Simulation summary

When AgPdSi2 (Cmcm) is calculated with optB88-vdW, the density of states N(E) averaged over approximately E_F ± 0.2 eV is 0.399 states/eV per atom. We ran LDA on ReMoS2Te2 (P3m1) (+0.8% equibiaxial strain in (0001)) and found that its density of states N(E) averaged over approximately E_F ± 0.2 eV is 0.450 states/eV per atom. We ran SCAN on PtNi3SiGe3 (Pm) (+4.5% shear strain between [100] and [010]) and found that its density of states N(E) averaged over approximately E_F ± 0.2 eV is 0.336 states/eV per atom. When LuGa3 (Pm-3m) (+4.5% uniaxial strain along [111]) is calculated with r2SCAN, the density of states N(E) averaged over approximately E_F ± 0.2 eV is 0.370 states/eV per atom, the mean carrier speed at the Fermi energy is 7.783 10⁵ m/s, the strain energy E_s is 13.06 meV atom⁻¹ and the uniaxial tensile stress (negative in compression) is 4.530 GPa.